DFT results

Q: What does rev-vdW-DF2 give for Cr on Mo's site beside O on S's site in free-standing monolayer 2H-MoS2?
A: The favoured charge state q for EF in the middle of the gap is 0.00 e.

Q: What does dielectric-dependent range-separated hybrid r²SCAN give for NH on S's site in free-standing monolayer 2H-WS2?
A: The favoured charge state q for EF in the middle of the gap is 0.00 e and the only thermodynamically stable charge state is 0.00 e.

Task: estimate the r²SCAN+rVV10 result for O on Se's site beside a vacancy of Se across the layer in free-standing monolayer 2H-WSe2.
Answer: favoured charge state q for EF in the middle of the gap 0.00 e